DFT results

Crystal & Space group & System & Functional & Remark & Result \\
\hline
gaseous RuCpH & - & name: (cyclopentadienyl)hydridoruthenium & ωB97X-D3(BJ) & - & shortest central atom–ligand distance d(Ru–C) 2.075 Å; center-to-ligand d_max(Ru–C) 2.215 Å; ruthenium–hydrogen distance (centre to ligand) 1.663 Å; Cp–Ru–H bond angle 132 ° \\
one excess Cu atom in hydrogenated a-SiCN at 21 at.% H & - & q = 0, cell-to-cell mean & r²SCAN & the glass is a bond-switching model; charge or spin leaves the guest in some cells & Bader atomic charge of Cu at the TS of the hop 0.58 e; M_tot (migration transition state) 1 μB; minimum Cu–neighbour separation at the saddle point of the migration path 1.83 Å; E_strain(TS) of the amorphous host, migration -0.19 eV \\
Ru (ruthenium) & P63/mmc & C adatom on the (0001) surface, (01-19) vicinal, no reconstruction, terraces averaging 10.5 Å in width separated by alternating A- and B-type steps, coverage of one C per 8.1 Å of step, C adsorbed at the close-packed A-step with a square microfacet, binding to 2 Ru in the edge row and 2 Ru at the bottom of the step & PBEsol & converged only to about 0.04 eV & work function minus that of the bare surface 0.06 eV \\
freestanding (112)-oriented tetragonal ZrO2 (P42/nmc) thin film with a thickness of 8 cation layers & - & orientation referred to a 3.6 Å × 3.6 Å × 5.2 Å cell, in-plane strain εxx = εyy = -1.5%, uncovered faces & r²SCAN+rVV10 & not checked against measurements & mean cation–anion bond length in cation layer 1 (numbered from the surface, average of the two faces) 2.104 Å; mean cation–anion bond length in cation layer 2 (numbered from the surface, average of the two faces) 2.118 Å; mean cation–anion bond length in cation layer 3 (numbered from the surface, average of the two faces) 2.170 Å; mean cation–anion bond length in cation layer 4 (numbered from the surface, average of the two faces) 2.141 Å \\
low-density non-crystalline InGaZnO4 (mass density 4.75 g/cm³) & - & In atom (bonded to 5 O; 3.81 Å from the defect) at an O vacancy holding two H (charge 0; as two H on metals; the missing O was bonded to 2 In and 1 Zn; nearest metals In at 2.1 Å, In at 2.5 Å, Zn at 2.5 Å, Zn at 2.6 Å and Zn at 3.7 Å) & r²SCAN & not checked against measurements; a learned potential made the glass; with the core hole its sign may differ & In 1s binding energy shift in the initial-state approximation, relative to the In mean in the pristine film -0.04 eV; initial-state In 1s core-level shift (CLS) from the same atom's binding energy in the pristine structure 0.05 eV \\
MoSi2 (molybdenum disilicide) & - & [1-11]-oriented step edge on the (110) face, C11b structure, unreconstructed, one layer high, from the vicinal (3 2 -1) surface with terraces 9.8 Å wide, second lowest-energy edge termination in PBEsol at midway chemical potentials, whose least coordinated atom is Si with 5 neighbours, with 1 more Si atom per period than the crystal and its terraces would have, for the Si atom with 9 neighbours within 3.13 Å & PBEsol & - & displacement Δz from the ideal bulk site along the outward normal of the vicinal surface 0.19 Å; mean signed deviation of bond lengths from their bulk values 1.6 % \\
bare monoclinic HfO2(-111) & - & C atom (bonded to 2 F and 2 C; one of 4 alike) of intact adsorbed octafluorocyclobutane, coverage 0.76 per nm² & r²SCAN ΔSCF on r²SCAN+rVV10 geometries & its lab check passed, but had no case like this & C 1s core ionization energy (relative to the vacuum level of the surface with no adsorbate, calibrated using one experimental peak) 296.77 eV \\
OH-terminated amorphous SiO2 (4.1 OH nm⁻²) & - & reaction O-H* + MoCp2H2 → O-MoH(C5H5)2* + H2 (MoCp2H2 = bis(cyclopentadienyl)dihydridomolybdenum) at a full inhibitor layer of bis(dimethylamino)dimethylsilane (bound by SiMe2(NMe2)2 + H* → SiC4H12N* + C2H7N; 2.1 per nm²), surface cell area 1.45 nm², p = 10 Pa & transition-state theory on ωB97M-V//r²SCAN+rVV10 & not checked against measurements; a spectator ligand has slipped on or left its metal; an unconfirmed saddle; one patch of a glass that a learned potential made; the separated products may be too high; the slab has a lower form; with estimated vibrations & log₁₀ of the net reaction rate per surface site (s⁻¹) at 150 °C, side reactions ignored -27.9; log₁₀ of the net reaction rate per surface site (s⁻¹) at 250 °C, side reactions ignored -22.7; log₁₀ of the net reaction rate per surface site (s⁻¹) at 350 °C, side reactions ignored -19.1 \\
4-formula-unit SrTiO3 perovskite supercell with 1 Hf substituted for Ti & - & (001) layer biaxially strained by +1%, P1 space group & r²SCAN+rVV10 & not checked against measurements; for one orientation of the dopants & average bond length dav of Sr 2.747 Å; minimum bond length around Sr 2.578 Å; Sr effective coordination number 10.6; maximum displacement of strontium atoms from their ideal sites 0.12 Å; average bond length dav of Hf 2.060 Å; minimum bond length around Hf 2.039 Å \\
bixbyite yttrium oxide & - & O vacancy defect paired with an O vacancy defect (VO–VO), charge -1, spin 1/2, about C2 symmetry, nucleus: Y with 5 O at 2.23 to 2.33 Å, 3.56 Å from the atom with the most spin, mean of 2 alike & HSE06 & hardly checked against measurements for such a metal; the orbital term is left out, and may be large; the isotropic part lacks core polarization & ⁸⁹Y isotropic hyperfine coupling constant 5.39 MHz; axial component b of the ⁸⁹Y hyperfine tensor (where A∥ = a + 2b) 0.64 MHz \\
the reaction Cu(CF3C(O)CC(CF3)O)* → Cu* + CF3C(O)CC(CF3)O* on Al-terminated θ-CuAl2(001) & - & - & harmonic transition-state theory on RPBE//rev-vdW-DF2 & - & log10 of the forward rate coefficient in s⁻¹ at 200 °C 6.1; log10 of the forward rate coefficient in s⁻¹ at 300 °C 7.2; log10 of the forward rate coefficient in s⁻¹ at 400 °C 8.0 \\
Ru→Al substitution (Ru in place of Al) at the Σ3 (112)[1-10] symmetric tilt GB in CsCl-structure RhAl & - & area per solute atom of 0.87 nm² & RPBE & not checked against measurements; a lower, rearranged form isn't counted & energy of the solute at its most stable segregation site minus that on a substitutional site in bulk RhAl -1.03 eV \\
hydroxylated α-Al2O3(0001) slab bearing 15.3 bridging OH per square nanometer of surface & - & band of the antisymmetric C-H stretch of CH3 bonded to C (4 modes per cell) at the reacting site after the step O-H* + Hf(MeCp)2Me(OMe) → O-Hf(MeCp)2(OMe)* + CH4, in-plane cell area of 1.4 nm² & PBEsol & not checked against measurements; the product may have lower forms; rough, from few k-points & absolute IR intensity A per cell (E ∥ surface, both directions summed) 45 km/mol \\
gas-phase reaction Sn(iPr)(NMe2)3 → SnH(NMe2)3 + propene & - & - & ωB97M(2)//PBE0-D3(BJ) & not checked against measurements & reaction enthalpy at 298 K 104.2 kJ/mol \\
HO2⁻-induced Ti–O scission in Ti(OH)3-OTi(OH)3 (a cluster mimicking TiO2) in aqueous medium via a pathway that preserves the reagent's O–O bond & - & 3 additional explicit waters, etchant concentration 1 mol L⁻¹, via initial coordination of the entering ligand to the metal, not the lowest route located & r²SCAN-D4/SMD//B3LYP-D4 & this method missed its lab check; the metal has fewer neighbors than in many solids, so may react far more easily than its film; the metal may hold too few waters; ωB97M-V's barriers on metals are below measured ones; forms with a further bridge, which can be much lower, were left out & ΔG‡ at 25 °C (maximum rise in G from the reactants or any prior minimum) 66.1 kJ/mol \\
gaseous InHCl & - & name: chlorohydridoindium & CCSD(T)//ωB97X-D3(BJ) & not checked against measurements & VIE 8.39 eV; adiabatic ionization energy 7.39 eV; VEA 1.76 eV; adiabatic electron affinity 2.23 eV; vertical electron detachment energy of the anion 2.53 eV \\
Cl-covered Si(001)-2×1 with rebonded SB steps & - & reaction SiCl2(g) + Cl* → SiCl3* (insertion in a surface bond) at a surface Si atom that is rebonded to a step, 4.73 nm² cell & r²SCAN+rVV10 & not checked against measurements & transition-state energy relative to the adsorbed state 0.66 eV; ΔETS with reactants at infinite separation as reference -0.11 eV; activation energy for the back reaction 1.96 eV; effective energy barrier (largest climb from any state to any later state on the path) 0.66 eV \\
perovskite-type PbTiO3 & - & (001) film coherently strained by -3% in plane, P4mm, pseudocubic frame with a ≤ b, monodomain at 0 K and fixed strain & LDA & the same calculation in r2SCAN+rVV10 missed its lab check; functionals give different forms of the perovskite cell; the cell is polar, so this may be a frozen ferroelectric's response; r2SCAN+rVV10 missed a lab check of how strain shifts anatase's soft mode & change in out-of-plane polarization from 0 to 1 MV/cm, for the softer sign of the field 2.13 μC/cm²; dielectric energy storage density under 1 MV/cm perpendicular to the film for the softer field sign 1.07 J/cm³ \\
amorphous mixed oxide of indium, gallium and zinc in the atomic proportions 3:1:1 & - & In atom (bonded to 4 O and 1 H; to 5 O without the defect; 1.87 Å from the defect) at an O vacancy holding two H (charge 0; as two H on metals; the missing O was bonded to 3 In; nearest metals In at 2.0 Å, In at 2.2 Å, In at 2.5 Å, Zn at 2.6 Å and In at 3.6 Å) & r²SCAN & such values missed their lab check, which had only other elements; a learned potential made the glass & C_Q(¹¹⁵In) 188 MHz; asymmetry parameter η of the electric field gradient tensor 0.30 \\
dissociative electron attachment to gas-phase RuH4 yielding RuH3⁻ + H & - & - & ωB97M-V//ωB97X-D3(BJ) & not checked against measurements; a ground state's spin is unsure & thermodynamic threshold energy at 0 K 1.82 eV \\
pair of neutral Fe and Ni atoms in vacuum & - & lowest electronic state found, relative to the separated-atom limit & scalar-relativistic LDA & not checked against measurements & interaction energy ΔE_int at 1.2 Å 19.47 eV; interaction energy ΔE_int at 1.3 Å 10.09 eV; interaction energy ΔE_int at 1.4 Å 4.309 eV; interaction energy ΔE_int at 1.5 Å 0.619 eV; interaction energy ΔE_int at 1.6 Å -1.581 eV; interaction energy ΔE_int at 1.8 Å -3.509 eV \\
the reaction SiH2F2* → SiH2F* + F* on Si-terminated NbSi2(10-12) & - & - & rev-vdW-DF2 & not checked against measurements & energy change of the surface reaction, each species adsorbed on its own 0.07 eV \\
RuCp2 adsorbed on a free monolayer of WS2 & - & adsorbed as the whole molecule, 0.72 per square nanometre & r²SCAN+rVV10 & - & total Bader charge summed over the adsorbate atoms, net of nuclear charge 0.03 e; ΔE_vac on adsorption -0.18 eV \\
bare TiN(100) surface & - & (1-ethyl-1,4-cyclohexadiene)(ethylbenzene)ruthenium adsorbed on a full inhibitor layer of bis(dimethylamino)dimethylsilane (bound by SiMe2(NMe2)2 → SiC4H12N* + C2H6N*; 1.1 per nm²), surface cell area 1.78 nm², p = 10 Pa & transition-state theory on r²SCAN+rVV10 & not checked against measurements; its electronic state is in doubt; with estimated vibrations & log10(θ) at adsorption-desorption equilibrium for the intact molecule, 250 °C, reactions ignored -8.2 \\